DFT results

[r2SCAN+rVV10] Nb2VS9 in P21/m, No. 11: largest atomic moment = 0.85 μB, magnetisation = 0.01 T, size of the spin polarisation at Fermi level = 55 %, lead of parallel spins over the best other order = -12 meV per magnetic atom